Simulation summary

## rock-salt NbN(100) on top of SrSi6N8(100)
r2SCAN+rVV10 results
remark: this method failed a lab check: work of separation
work of separation: 1.96 J/m²

## Ni3Sb on a ZnO(0001) substrate
r2SCAN with HSE06 band edges results
remark: this method failed its lab check
electron barrier: -0.33 eV
hole barrier: 2.83 eV

## PtTeS on phosphorene
r2SCAN+rVV10 with HSE06 band edges results
remark: unreliable, as it has next to no gap; this method failed a lab check: barrier for holes
hole barrier from the lower sheet into the upper: 0.828 eV

## VTc(110) on top of Sb2S3(101)
r2SCAN+rVV10 results
shortest distance across: 2.29 Å
interface dipole: -0.84 eV